Computed values

We ran r²SCAN+rVV10 on the reaction SiMe2(nOct)(NMe2) → C12H28NSi* + H* (by C-H scission; SiMe2(nOct)(NMe2) = (dimethylamino)dimethyl(octyl)silane) on clean Mo(110) surface (supercell area of 1.54 nm²) (remark: not checked against measurements) and found that its reaction energy from the separated reactants to the adsorbed products, with the surface annealed is -2.93 eV. We ran RPBE//rev-vdW-DF2 on the reaction Co(PF3)* → Co* + PF3* on Al/Co-terminated CoAl(110) (remark: this method puts whole depositions too far uphill; may include the slab's own magnetism; the program warned about an electronic state) and found that its energy of reaction with all species adsorbed separately is -0.80 eV. We ran RPBE//rev-vdW-DF2 on the bond scission of adsorbed CHCO that gives CHC* and O* on ruthenium (0001) (remark: not checked against measurements) and found that its energy of reaction with all species adsorbed separately is -0.65 eV. When cleavage of iodine from surface-bound SiHI, with SiH and I both staying adsorbed, on tetragonal WSi2(112) terminated by silicon is calculated with rev-vdW-DF2 (remark: not checked against measurements), the energy of reaction with all species adsorbed separately is -0.31 eV. When the etch step Br2(g) → 2 Br (each on 1 Ge) (Br2 breaking its Br-Br bond) on clean Ge(100)-p(2×2) surface with buckled dimers (in-plane cell area of 1.28 nm²) is calculated with rev-vdW-DF2//r²SCAN+rVV10 (remark: not checked against measurements), the product energy relative to the separated reactants is -3.44 eV. We ran optB88-vdW//r²SCAN+rVV10 on the reaction O-H* + Hf(NO3)4 → O-Hf(NO3)3* + HNO3 on methylated amorphous SiO2 as a model for SiOCH, with 2.8 Si–CH3 nm⁻² and 1.4 OH nm⁻² (supercell area of 1.45 nm²) (remark: not checked against measurements; one patch of a glass that a learned potential made; other bonds change too; the product isn't quite the equation's; the slab may have a lower form) and found that its ΔE_rxn (separated reactants → separated products) is -0.37 eV. We ran rev-vdW-DF2 on r²SCAN+rVV10 geometries on the reaction Ti-O + H2 → Ti-H + H-O of one molecule with one Ti-O bond in TiO2 with an amorphous structure (attack on the Ti of an TiO6 unit at one 1.83 Å bond chosen for a low saddle point, leaving O shared by 2 Ti with a bridging angle of 146°) (remark: the same calculation in r2SCAN+rVV10 missed its lab check on reaction energies; a learned potential made the glass; other bonds change too; the search is unsure in glasses with a metal; reducing the cations instead may be far more favourable; the attacked bond doesn't fully break) and found that its ΔE_r with respect to the isolated gas molecule and the empty glass host (exothermic if < 0) is 0.86 eV. We ran r²SCAN+rVV10//rev-vdW-DF2 on Ni(PF3)3(ads) → Ni(PF3)2(ads) + PF3(ads) on mixed-terminated (Ni/Si) NiSi(111) (remark: this method puts whole depositions too far uphill) and found that its energy of reaction with all species adsorbed separately is -0.86 eV.